Computed values

the gas-phase dissociative electron attachment e⁻ + NiH(acac) → NiH⁻ + acac, acac: acetylacetonato
functional: PBE0-D3(BJ)//ωB97X-D3(BJ)
remark: not checked against measurements; a ground state's spin is unsure
0 K thermochemical limit for the reaction: 3.08 eV

gas-phase reaction e + SiF3(OH) → OH⁺ + SiF3 + 2e
functional: ωB97M-V//ωB97X-D3(BJ)
remark: not checked against measurements
0 K thermochemical limit for the reaction: 18.94 eV

gas-phase dissociative electron attachment e⁻ + Ru(Me-amd)2(CO) → Ru(Me-amd)(CO)⁻ + Me-amd, Me-amd: N,N'-dimethylacetamidinato
functional: ωB97M-V//ωB97X-D3(BJ)
remark: not checked against measurements
0 K thermochemical limit for the reaction: 2.63 eV

gas-phase dissociative electron attachment e⁻ + BMe2(NHtBu) → BMe2⁻ + NHtBu
functional: PBE0-D3(BJ)//ωB97X-D3(BJ)
remark: not checked against measurements
0 K thermochemical limit for the reaction: 5.44 eV

the gas-phase dissociative ionization e⁻ + ScCl3(C2H4) → ScCl2(C2H4)⁺ + Cl + 2 e⁻
functional: B2GP-PLYP-D3(BJ)//ωB97X-D3(BJ)
remark: not checked against measurements
0 K thermochemical limit for the reaction: 11.67 eV

F⁻ + MoSF⁺ ion-pair channel of gas-phase MoSF2 under electron impact
functional: B2GP-PLYP-D3(BJ)//ωB97X-D3(BJ)
remark: not checked against measurements; spin-contaminated
0 K thermochemical limit for the reaction: 10.39 eV

gas-phase dissociative electron attachment e⁻ + PMe2(iPr) → PMe(iPr) + CH3⁻
functional: B2GP-PLYP-D3(BJ)//ωB97X-D3(BJ)
remark: not checked against measurements
0 K thermochemical limit for the reaction: 3.10 eV

the gas-phase dissociative electron attachment e⁻ + GeF3I → GeF2I + F⁻
functional: B2GP-PLYP-D3(BJ)//ωB97X-D3(BJ)
remark: not checked against measurements
0 K thermochemical limit for the reaction: 1.74 eV

dissociative attachment of a free electron to ZnHBr (gas phase, products ZnBr⁻ and H)
functional: B2GP-PLYP-D3(BJ)//ωB97X-D3(BJ)
remark: not checked against measurements
0 K thermochemical limit for the reaction: 1.04 eV

dissociative ionisation of gas-phase C2F6 by electron impact, giving CF3⁺, neutral CF3 and 2 outgoing electrons, parent molecule: hexafluoroethane
functional: PBE0-D3(BJ)//ωB97X-D3(BJ)
0 K thermochemical limit for the reaction: 12.98 eV

ion-pair dissociation of gaseous Ru(OAc) into Ru⁺ and OAc⁻ by electron impact
functional: B2GP-PLYP-D3(BJ)//ωB97X-D3(BJ)
remark: not checked against measurements; an atom's spin-orbit lowering may be too small
0 K thermochemical limit for the reaction: 7.60 eV

the gas-phase dissociative electron attachment e⁻ + WHCl4 → WCl4⁻ + H
functional: CCSD(T)//ωB97X-D3(BJ)
remark: not checked against measurements
0 K thermochemical limit for the reaction: -0.35 eV

gas-phase dissociative electron attachment e⁻ + SiH(NHtBu)2 → SiH(NHtBu)⁻ + NHtBu
functional: r2SCAN-D4//ωB97X-D3(BJ)
remark: not checked against measurements
0 K thermochemical limit for the reaction: 2.33 eV

loss of O⁻ from NbOF2 on gas-phase electron attachment to leave neutral NbF2
functional: PBE0-D3(BJ)//ωB97X-D3(BJ)
remark: not checked against measurements
0 K thermochemical limit for the reaction: 5.66 eV

gas-phase dissociative electron attachment e⁻ + TaCl4(NMe2) → TaCl3(NMe2) + Cl⁻
functional: B2GP-PLYP-D3(BJ)//ωB97X-D3(BJ)
remark: not checked against measurements
0 K thermochemical limit for the reaction: 0.39 eV

dissociative ionization of gaseous RhOBr2 into RhBr2 + O⁺ + 2 e⁻ by electron impact
functional: ωB97M-V//ωB97X-D3(BJ)
remark: not checked against measurements
0 K thermochemical limit for the reaction: 17.01 eV

the gas-phase dissociative electron attachment e⁻ + Si(OtBu)2 → Si(OtBu)⁻ + OtBu
functional: B2GP-PLYP-D3(BJ)//ωB97X-D3(BJ)
remark: not checked against measurements
0 K thermochemical limit for the reaction: 4.50 eV

gas-phase ion-pair formation e⁻ + AsHMe2 → AsMe2⁺ + H⁻ + e⁻
functional: r2SCAN-D4//ωB97X-D3(BJ)
remark: not checked against measurements
0 K thermochemical limit for the reaction: 10.24 eV

the gas-phase ion-pair formation e⁻ + GeHFCl → GeHCl⁺ + F⁻ + e⁻
functional: PBE0-D3(BJ)//ωB97X-D3(BJ)
remark: not checked against measurements
0 K thermochemical limit for the reaction: 9.86 eV

electron-induced heterolysis Pd(OAc)2 → Pd(OAc)⁺ + OAc⁻ in the gas phase
functional: B2GP-PLYP-D3(BJ)//ωB97X-D3(BJ)
remark: not checked against measurements
0 K thermochemical limit for the reaction: 8.78 eV

dissociative ionization of gaseous SiFCl2Br into SiFCl2 + Br⁺ + 2 e⁻ by electron impact
functional: CCSD(T)//ωB97X-D3(BJ)
remark: not checked against measurements
0 K thermochemical limit for the reaction: 15.71 eV

gas-phase ion-pair formation e⁻ + MgCp(SH) → Mg(SH)⁺ + Cp⁻ + e⁻
functional: ωB97M-V//ωB97X-D3(BJ)
remark: not checked against measurements
0 K thermochemical limit for the reaction: 9.02 eV

dissociative ionization of gaseous WI6 into WI5 + I⁺ + 2 e⁻ by electron impact
functional: B2GP-PLYP-D3(BJ)//ωB97X-D3(BJ)
remark: not checked against measurements; includes a large, rough spin-orbit shift; the neutral has a lower form
0 K thermochemical limit for the reaction: 11.44 eV

the gas-phase ion-pair formation e⁻ + InCl(OH) → In(OH)⁺ + Cl⁻ + e⁻
functional: PBE0-D3(BJ)//ωB97X-D3(BJ)
remark: not checked against measurements
0 K thermochemical limit for the reaction: 7.53 eV

dissociative attachment of a free electron to SiHFClBr (gas phase, products SiHFBr⁻ and Cl)
functional: ωB97M-V//ωB97X-D3(BJ)
remark: not checked against measurements
0 K thermochemical limit for the reaction: 2.58 eV

gas-phase dissociative electron attachment e⁻ + GaMePh → GaPh⁻ + CH3
functional: ωB97M-V//ωB97X-D3(BJ)
remark: not checked against measurements
0 K thermochemical limit for the reaction: 1.21 eV

gas-phase dissociative ionization e⁻ + CH2tBu → Me2C=CH2 + CH3⁺ + 2 e⁻, parent molecule: neopentyl radical
functional: CCSD(T)//ωB97X-D3(BJ)
remark: not checked against measurements
0 K thermochemical limit for the reaction: 10.64 eV

gas-phase dissociative ionization e⁻ + GaMe3(PH3) → GaMe2(PH3) + CH3⁺ + 2 e⁻
functional: CCSD(T)//ωB97X-D3(BJ)
remark: not checked against measurements
0 K thermochemical limit for the reaction: 13.08 eV

dissociative ionization of gaseous VO(NH2) into V(NH2) + O⁺ + 2 e⁻ by electron impact
functional: r2SCAN-D4//ωB97X-D3(BJ)
remark: not checked against measurements
0 K thermochemical limit for the reaction: 20.03 eV

capture of a free electron by vapor-phase TiCl3(OH) with dissociation to TiCl3⁻ + OH
functional: ωB97M-V//ωB97X-D3(BJ)
remark: not checked against measurements; unsure, as CCSD(T) disagrees
0 K thermochemical limit for the reaction: 2.01 eV

dissociative ionization of gaseous GeHF2 into GeHF + F⁺ + 2 e⁻ by electron impact
functional: CCSD(T)//ωB97X-D3(BJ)
remark: not checked against measurements
0 K thermochemical limit for the reaction: 21.15 eV

gas-phase dissociative ionization e⁻ + GaMe2(SMe) → GaMe(SMe) + CH3⁺ + 2 e⁻
functional: B2GP-PLYP-D3(BJ)//ωB97X-D3(BJ)
remark: not checked against measurements
0 K thermochemical limit for the reaction: 12.89 eV